Computed values

Q: What does PBEsol give for Li3Cr2MoO6 in C2/m (remark: doubtful: the cell and its end members may not have kept one structure)?
A: The ΔH_mix relative to LiMoO₂ (R-3m) and LiCrO₂ (R-3m) is 35.92 meV atom⁻¹.